First-principles data

We ran r2SCAN with HSE06 band edges on interstitial tantalum in ordered AlSb0.125As0.875 (F-43m, No. 216) (ordered alloy, elemental reference states for all atomic chemical potentials) (remark: a lower state may be missing; not checked against measurements) and found that its ΔHf (EF = E_VBM + Eg/2) is 3.25 eV and its preferred defect charge q with the electron chemical potential at mid-gap is 2 e.